Calculated properties

non-crystalline RuO₂ skin on Ru(0001) carrying 3.8 OH groups per nm² (native oxide of ruthenium, modelled), reaction O-H* + Ti(NMe2)4 → O-Ti(NMe2)3* + HNMe2 (Ti(NMe2)4 = tetrakis(dimethylamido)titanium), 1.57 nm² cell by r2SCAN+rVV10 (remark: its electronic state is in doubt; one patch of a glass that a learned potential made) → length of the new Ti-O bond in the product 1.81 Å